1. cadmium mercury telluride Cd3Hg5Te8 [Cm, monoclinic], neutral vacancy on the Te sublattice (site 5 of 8), 32-atom host supercell: SCAN0 calculated largest spacing between adjacent energy levels near the Fermi level 1.448 eV, calculated energy of the lowest unoccupied state relative to the highest occupied state 1.448 eV
2. intermetallic NiCu(10-10) slab [P63/mmc, hexagonal], 4.3 Å thick film: DFT-LDA density of states within about 0.2 eV of the Fermi energy 1.227 states/eV per atom, electron spin polarization in an energy window around EF -52.49 %, largest local spin magnetic moment μ_spin 0.406 μ_B
3. Rh4CuZnGa2 [P4/mmm], neutral Rh-on-Zn antisite, 32-atom cell, from the pure elements: BEEF-vdW (remark: doubtful: it includes the strain energy of another functional's geometry) formation energy 1.76 eV
4. hafnium copper germanide Hf2CuGe2 [C2/m, monoclinic], (100) facet, 8.9 Å thick film: DFT-LDA vacuum work function 4.32 eV